{"compound": "CuAlO2", "space_group": "R3m, #160", "method": "WC", "remark": "doubtful: it includes the strain energy of another functional's geometry", "energy of formation [eV/atom]": -1.66}
{"compound": "CrFeBi2", "space_group": "P-3m1, #164", "method": "optB88-vdW", "remark": "doubtful: it includes the strain energy of another functional's geometry", "energy of formation [eV/atom]": 0.43}
{"compound": "WS3", "space_group": "P4/ncc, #130", "method": "PW91", "remark": "doubtful: it includes the strain energy of another functional's geometry", "energy of formation [eV/atom]": -0.32}
{"compound": "Hg2SSe", "space_group": "Amm2, #38", "method": "DFT (LDA)", "remark": "doubtful: it includes the strain energy of another functional's geometry", "energy of formation [eV/atom]": -0.04}
{"compound": "In3Ga2N5", "space_group": "C2/m, #12", "method": "DFT-PBE", "remark": "doubtful: it includes the strain energy of another functional's geometry", "energy of formation [eV/atom]": 0.25}
{"compound": "Al4TeSeS2", "space_group": "P3m1", "method": "PBE+D3", "energy of formation [eV/atom]": -0.68}
{"compound": "NaYZn6P5", "space_group": "I4mm, #107", "method": "SevenNet-0 (machine-learned potential)", "energy of formation [eV/atom]": -0.36}
{"compound": "hexagonal TiB2", "experiment": "formation enthalpy = -293.3 kJ/mol", "method": "DFT-PBE", "energy of formation [eV/atom]": -1.06}